First-principles data

Ra2SiS4 (P2_1/m, no. 11) by HSE06 → theoretical smallest valence-to-conduction band separation at the same k-point 4.28 eV
500 °C-grown InAs + 47% GaAs alloy (anion share 1, Zn dopant at 10^16.6 atoms/cm³) by r2SCAN (remark: in holes, at the solubility limit) → common logarithm of the doping limit per cubic centimetre 19.42
tetragonal thallium pertechnetate by r2SCAN → density 5.66 g cm⁻³, decomposition energy (negative if stable) -123 meV/atom, cohesive energy 4.75 eV atom⁻¹
Ti on 3-plane ZnS on GaP(110) by PBE → Φ_Bn 1.56 eV, log10 DOS at mid-gap 13.00 per eV and cm², work of separation 0.946 J/m^2